Computed values

r²SCAN gives PtYAs (space group P63mc, hexagonal) a cell volume per atom of 20.2 Å3/atom.
PBEsol gives RbRhTe2 (space group R-3m) a C13 of 27.16 GPa, a C33 of 53.00 GPa, a C44 of 21.79 GPa, an isotropic Poisson ratio (VRH) of 0.276, a longitudinal wave speed c_L in a polycrystal of 3.455 km s⁻¹ and a polycrystalline shear wave velocity of 1.923 km s⁻¹.
r2SCAN+rVV10 predicts that InAlS3 (space group C2/m) has a cell volume per atom of 23.2 Å3/atom.
HSE06 predicts that Zr4Ti2N3 (space group Cm, monoclinic) has a calculated band gap E_g of 0.00 eV.
r²SCAN predicts that delafossite CuYO2 (space group R-3m, rhombohedral) has a lowest optical-branch frequency at the BZ center (negative for an imaginary mode) of 126.6 1/cm, an ε_∞ (isotropic average) of 4.633, a n_∞ (orientational average) of 2.152 and a birefringence n_∥ − n_⊥ relative to the optic axis of -0.157.
rVV10 gives MoTaNb2 (space group C2/m, monoclinic) a cell volume per atom of 18.0 Å3/atom.
MACE-MPA-0 (machine-learned potential) gives YScGa2N4 (space group P4mm) (on the lattice of YScIn2N4) (remark: without LO-TO splitting) a maximum zone-center phonon frequency (no LO-TO splitting) of 599 1/cm.
PBEsol predicts that Si7C (space group Pmm2) (-2.4% uniaxial strain along [010]) has an energy relative to the unstrained structure of 6.010 meV/atom and a uniaxial stress (tension positive) of -4.735 GPa.
HLE17 gives ordered BeSnP1.5As0.5 (space group C2, monoclinic) a calculated direct gap E_g,dir of 1.632 eV.
HSE06 predicts that ZnCa2Te3 (space group P-3m1, trigonal) has a calculated direct gap E_g,dir of 2.059 eV and a reciprocal of the direction-averaged inverse hole effective mass of 0.332 mₑ.
MGGAC predicts that KLuSe2 (space group P-3m1) (+2% biaxial strain in the (10-10) plane) has a calculated direct gap E_g,dir of 3.286 eV.
MACE-MPA-0 (machine-learned potential) gives C49 zirconium disilicide a lowest optical-branch frequency at the BZ center (negative for an imaginary mode) of 135.3 1/cm.
PBEsol predicts that purple plague (gold dialuminide) (space group Fm-3m, cubic) ((001) plane strained biaxially by +2.4%) has a lowest optical-branch frequency at the BZ center (negative for an imaginary mode) of 214.1 1/cm.
LDA predicts that SnAuSb (space group Pmn21, orthorhombic) has a cell volume per atom of 25.1 Å3/atom.
HSE06 gives Ga2NP (space group Pmm2, orthorhombic) (remark: doubtful: it includes the strain energy of another functional's geometry) an E_f of -0.32 eV atom⁻¹.
rMS-RPBEl predicts that MoTiTa2P4 (space group Pmm2, orthorhombic) (remark: doubtful: it includes the strain energy of another functional's geometry) has an E_f of -0.87 eV atom⁻¹.
PBEsol gives ordered Sn0.25Ge0.75S0.5Se0.5 (space group R3m, rhombohedral) (external pressure of 3 GPa) a relative volume change of -5.159 %.
HSE06 gives aluminium antimonide (space group F-43m, cubic) ((110) plane strained biaxially by -0.75%) a calculated band gap E_g of 1.69 eV. In experiments on unstrained AlSb (zincblende, F-43m), the band gap is 1.6 eV (0 K).
PBEsol predicts that MgAu2Hf (space group P4/mmm, tetragonal) has a cell volume per atom of 18.1 Å3/atom.
HSE06 predicts that nickel(II) perrhenate (space group P-3m1, trigonal) ((0001) plane strained biaxially by +1%) has a calculated band gap E_g of 4.97 eV.
PET-MAD-S 1.6 (machine-learned potential) gives Al4GaBAs6 (space group Cm, monoclinic) a lowest optical-branch frequency at the BZ center (negative for an imaginary mode) of 67.82 1/cm.
PET-OMat-S (machine-learned potential) predicts that LaMnBiO6 (space group P312) (remark: not the ground state) has a cell volume per atom of 14.3 Å3/atom.
LDA predicts that SnPbGe3Si3 (space group Pm) has a density of states N(E) averaged over approximately E_F ± 0.4 eV of 0.069 states/eV per atom.
HSE06 gives ZnTi2Ge3 (space group Amm2, orthorhombic) ((100) plane strained biaxially by +2%) a calculated band gap E_g of 0.00 eV.